{"formula": "Mg3AuRh4", "sg": "P4/mmm", "xc": "vdW-DF-cx", "remark": "doubtful: it includes the strain energy of another functional's geometry", "formation energy from the elements [eV/atom]": -0.24}
{"formula": "K7Au5Sb4O16", "sg": "P2", "xc": "SevenNet-0 (machine-learned potential)", "formation energy from the elements [eV/atom]": -1.21}
{"formula": "CoAlGe", "sg": "Imma", "xc": "MACE-MPA-0 (machine-learned potential)", "formation energy from the elements [eV/atom]": -0.27}
{"formula": "Li4CaAs2", "sg": "R-3m", "xc": "HSE06 hybrid DFT", "formation energy from the elements [eV/atom]": -0.97}
{"formula": "Ti2NbMoSi4", "sg": "Pmmm", "xc": "DFT-LDA", "formation energy from the elements [eV/atom]": -0.48}
{"formula": "Ni5Co7", "sg": "Pmm2", "xc": "HSE06 hybrid DFT", "remark": "doubtful: the cell isn't fully relaxed", "formation energy from the elements [eV/atom]": -0.14}
{"formula": "ZrCa2S2Se2", "sg": "I4/mmm", "xc": "DFT (PBEsol)", "formation energy from the elements [eV/atom]": -1.64}
{"formula": "In5ReCe", "sg": "P4/mmm", "xc": "MACE-MPA-0 (machine-learned potential)", "formation energy from the elements [eV/atom]": -0.07}
{"formula": "VMo2Se6", "sg": "C2/m", "xc": "optB88-vdW", "remark": "doubtful: it includes the strain energy of another functional's geometry", "formation energy from the elements [eV/atom]": -0.61}
{"formula": "NiV2", "sg": "I4/mcm", "xc": "RPA@r2SCAN", "formation energy from the elements [eV/atom]": -0.06}
{"formula": "CdAg7", "sg": "Fm-3m", "xc": "SevenNet-0 (machine-learned potential)", "formation energy from the elements [eV/atom]": -0.03}
{"formula": "Tl2LaAcTe3Se", "sg": "Cm", "case": "Cm site ordering, fraction of unlike pairs = 50%", "xc": "HSE06 hybrid DFT", "formation energy from the elements [eV/atom]": -1.39}
{"formula": "ordered Mg0.8Zn0.2Se", "sg": "R-3m", "xc": "r2SCAN+D4", "formation energy from the elements [eV/atom]": -1.29}
{"formula": "ferroelectric LiTaO3", "sg": "R3c", "experimental value": "formation enthalpy -1419.2 kJ/mol, or -2.9418 eV/atom (hexagonal, 298 K)", "xc": "r2SCAN meta-GGA", "formation energy from the elements [eV/atom]": -2.99}
{"formula": "In2CoAu3", "sg": "P3m1", "xc": "r2SCAN meta-GGA", "remark": "doubtful: it includes the strain energy of another functional's geometry", "formation energy from the elements [eV/atom]": 0.10}
{"formula": "Hg3Pb3S4Te2", "sg": "P3m1", "xc": "HSE06 hybrid DFT", "remark": "doubtful: it includes the strain energy of another functional's geometry", "formation energy from the elements [eV/atom]": -0.26}
{"formula": "barium titanium selenide", "sg": "I4/mcm", "xc": "r2SCAN meta-GGA", "formation energy from the elements [eV/atom]": -1.69}
{"formula": "Ag3Au4Zr2", "sg": "C2/m", "xc": "PET-MAD-S 1.6 (machine-learned potential)", "formation energy from the elements [eV/atom]": -0.32}
{"formula": "Sn2Au2CaSr", "sg": "P-3m1", "xc": "HSE06 hybrid DFT", "remark": "doubtful: it includes the strain energy of another functional's geometry", "formation energy from the elements [eV/atom]": -0.71}
{"formula": "Si4Ge3Sn", "sg": "Cmm2", "xc": "LAK", "remark": "doubtful: it includes the strain energy of another functional's geometry", "formation energy from the elements [eV/atom]": 0.11}
{"formula": "Cr3Ni2", "sg": "P4/mmm", "xc": "DFT-LDA", "remark": "doubtful: it relaxed to a cell whose proportions differ from the given one's by over 8%", "formation energy from the elements [eV/atom]": 0.23}
{"formula": "Hg2Ga2S3Se", "sg": "R3m", "xc": "rev-vdW-DF2", "formation energy from the elements [eV/atom]": -0.24}
{"formula": "AgGa3AsPSe2", "sg": "P1", "xc": "r2SCAN meta-GGA", "formation energy from the elements [eV/atom]": -0.50}
{"formula": "SbAsTe3", "sg": "C2/m", "xc": "HSE06+D3(BJ)", "formation energy from the elements [eV/atom]": -0.04}